Computed values

compound; space group; system; functional; remark; ΔE_sub [eV]
tetragonal Ba3 Hf2 O7; I4/mmm; Sr atom occupying a Ba lattice site (Sr_Ba) (9-fold site), on 1 of 6 sublattice sites; HSE06 hybrid DFT; doubtful: it includes the strain energy of another functional's geometry; 0.09
WRh3; P63/mmc; Ta substituting for W, 1 in 6; WC; doubtful: it includes the strain energy of another functional's geometry; -1.31
Pt6Cu5; P1; Mn substituting for Cu (site 4 of 5), 1 in 15; HSE06 hybrid DFT; doubtful: it includes the strain energy of another functional's geometry; -1.27
tetragonal Al4 Ca3 Pd4; I-42m; Ni atom occupying a Pd lattice site (Ni_Pd), on 1 of 12 sublattice sites; r2SCAN+rVV10; -; 1.07
Sr3Fe2O7; I4/mmm; H substituting for O (site 1 of 3), 1 in 28; DFT (PBEsol); -; 2.31
triclinic Cr1 S6 Sb2; P-1; Se atom occupying a S lattice site (Se_S) (next to 1 Cr and 2 Sb), on 1 of 24 sublattice sites; DFT-LDA; doubtful: it includes the strain energy of another functional's geometry; 0.34
monoclinic Ge1 S4 Se1 Sn4; Cm; Sb atom occupying a Sn lattice site (Sb_Sn) (site 1 of 4), on 1 of 12 sublattice sites; DFT (PBEsol); doubtful; 0.91
monoclinic Al4 Ga2 N3 P3; Cm; Cd atom occupying a Ga lattice site (Cd_Ga) (4-fold site), on 1 of 4 sublattice sites; WC; doubtful: it includes the strain energy of another functional's geometry; 1.48
Sr2Pd4InAs3; C222; La substituting for Sr, 1 in 6; SevenNet-l3i5 (machine-learned potential); -; -0.75
L10 CoPt; P4/mmm; Cd atom occupying a Co lattice site (Cd_Co), on 1 of 16 sublattice sites; r2SCAN meta-GGA; doubtful: it includes the strain energy of another functional's geometry; 0.28
orthorhombic Al2 Mn1; Cmcm; Zn atom occupying an Al lattice site (Zn_Al) (next to 6 Al and 6 Mn), on 1 of 24 sublattice sites; HSE06 hybrid DFT; "not the ground state; doubtful"; 0.21
hexagonal Be2 Hf1; P6/mmm; Li atom occupying a Be lattice site (Li_Be), on 1 of 24 sublattice sites; PET-MAD-S 1.6 (machine-learned potential); -; 1.56